Simulation summary

[Ti(C4H3O5)(OH)3]²⁻ anion in water, octahedral, singlet, ligand bound by 1 alcohol O and 2 carboxyl O; ligand, in any protonation state: L-malate; B3LYP-D4/C-PCM with 12 explicit outer waters; mean bond length from Ti to the ligand's alcohol O: 1.944 Å; mean bond length from Ti to the ligand's carboxyl O: 2.167 Å; mean bond length from Ti to hydroxide: 1.874 Å; number of hydrogen bonds donated to the outer waters: 2; number of hydrogen bonds accepted from the outer waters: 9